First-principles data

## 5-atom Al nucleus on Al(111) (homoepitaxy), lowest form found, unreacted with the surface
DFT (PBEsol) results
remark: the same calculation in r2SCAN+rVV10 missed its lab check
E_b/n relative to isolated adatoms (positive = attractive): 0.46 eV
adatom detachment energy (one atom, final state an isolated adatom): 0.66 eV
formation energy per metal atom (reference: bulk metal): 0.37 eV
E_bind per atom, free-atom reference (positive = stable): 3.44 eV
ΔE of fission into supported clusters of size 3 and 2: 0.88 eV

## Ru_6 cluster on the clean RuO2(110) surface, lowest form found, unreacted with the surface
DFT (PBEsol) results
remark: the same calculation in r2SCAN+rVV10 missed its lab check; the slab's magnetism may be an artefact
E_b/n relative to isolated adatoms (positive = attractive): 1.44 eV
adatom detachment energy (one atom, final state an isolated adatom): 2.09 eV
formation energy per metal atom (reference: bulk metal): 1.63 eV
E_bind per atom, free-atom reference (positive = stable): 6.14 eV

## a 5-atom Cu cluster on Ag(111), lowest form found, unreacted with the surface
r²SCAN+rVV10 results
remark: this method missed its lab check
E_b/n relative to isolated adatoms (positive = attractive): 0.47 eV
adatom detachment energy (one atom, final state an isolated adatom): 0.71 eV
formation energy per metal atom (reference: bulk metal): 0.92 eV
E_bind per atom, free-atom reference (positive = stable): 3.22 eV
ΔE of fission into supported clusters of size 3 and 2: 1.19 eV

## Pt_2 on 2D hexagonal BN (monolayer), lowest form found, unreacted with the surface
r²SCAN+rVV10 results
remark: this method missed its lab check
E_b/n relative to isolated adatoms (positive = attractive): 0.81 eV
adatom detachment energy (one atom, final state an isolated adatom): 1.61 eV
formation energy per metal atom (reference: bulk metal): 3.60 eV
E_bind per atom, free-atom reference (positive = stable): 2.51 eV

## Ag_2 on TiN(111) with the next N plane completely substituted by NH groups, lowest form found, unreacted with the surface
RPBE results
remark: the same calculation in r2SCAN+rVV10 missed its lab check; an idealized termination
E_b/n relative to isolated adatoms (positive = attractive): 0.50 eV
adatom detachment energy (one atom, final state an isolated adatom): 1.00 eV
formation energy per metal atom (reference: bulk metal): 1.18 eV
E_bind per atom, free-atom reference (positive = stable): 0.83 eV

## Au_6 on θ-TaN(0001) terminated by 1 ML NH at the next N sites, lowest form found, unreacted with the surface
DFT (PBEsol) results
remark: the same calculation in r2SCAN+rVV10 missed its lab check; a larger cell may hold a lower, longer shape; an idealized termination
E_b/n relative to isolated adatoms (positive = attractive): 1.04 eV
adatom detachment energy (one atom, final state an isolated adatom): 1.61 eV
formation energy per metal atom (reference: bulk metal): 1.33 eV
E_bind per atom, free-atom reference (positive = stable): 2.40 eV
ΔE of fission into supported clusters of size 4 and 2: 1.68 eV
ΔE of fission into supported clusters of size 3 and 3: 1.70 eV

## a 6-atom Ti cluster on monolayer 1T-HfS2, lowest form found, unreacted with the surface
rev-vdW-DF2 results
remark: the same calculation in r2SCAN+rVV10 missed its lab check
E_b/n relative to isolated adatoms (positive = attractive): -0.12 eV
adatom detachment energy (one atom, final state an isolated adatom): 0.05 eV
formation energy per metal atom (reference: bulk metal): 0.81 eV
E_bind per atom, free-atom reference (positive = stable): 4.57 eV
ΔE of fission into supported clusters of size 4 and 2: 0.32 eV
ΔE of fission into supported clusters of size 3 and 3: -0.55 eV

## Pt_3 cluster on the clean ZrN(100) surface, lowest form found, unreacted with the surface
DFT (PBEsol) results
remark: the same calculation in r2SCAN+rVV10 missed its lab check
E_b/n relative to isolated adatoms (positive = attractive): 0.49 eV
adatom detachment energy (one atom, final state an isolated adatom): 1.16 eV
formation energy per metal atom (reference: bulk metal): 0.73 eV

## a 6-atom Au cluster on monolayer WS2, lowest form found, unreacted with the surface
r²SCAN+rVV10 results
remark: this method missed its lab check
E_b/n relative to isolated adatoms (positive = attractive): 1.52 eV
adatom detachment energy (one atom, final state an isolated adatom): 2.42 eV
formation energy per metal atom (reference: bulk metal): 1.33 eV
E_bind per atom, free-atom reference (positive = stable): 2.49 eV
ΔE of fission into supported clusters of size 4 and 2: 1.81 eV
ΔE of fission into supported clusters of size 3 and 3: 2.79 eV

## Rh_3 cluster on the clean NiAl(110) surface, lowest form found, unreacted with the surface
RPBE results
remark: the same calculation in r2SCAN+rVV10 missed its lab check
E_b/n relative to isolated adatoms (positive = attractive): 0.26 eV
adatom detachment energy (one atom, final state an isolated adatom): 0.51 eV
formation energy per metal atom (reference: bulk metal): 0.62 eV
E_bind per atom, free-atom reference (positive = stable): 4.36 eV

## Sn_5/Si(100)-p(2×2), clean, asymmetric dimers, lowest form found, unreacted with the surface
DFT (PBEsol) results
remark: the same calculation in r2SCAN+rVV10 missed its lab check; may include a change of the surface itself; the flat form isn't level
E_b/n relative to isolated adatoms (positive = attractive): 0.40 eV
adatom detachment energy (one atom, final state an isolated adatom): 0.91 eV

## Cu_6 supported on hydroxylated α-Al2O3 (0001) with 15.3 bridging OH/nm², lowest form found, unreacted with the surface
HSE06+D3(BJ)//r²SCAN+rVV10 results
remark: the same calculation in r2SCAN+rVV10 missed its lab check
E_b/n relative to isolated adatoms (positive = attractive): 1.31 eV
E_bind per atom, free-atom reference (positive = stable): 2.12 eV
ΔE of fission into supported clusters of size 4 and 2: 1.82 eV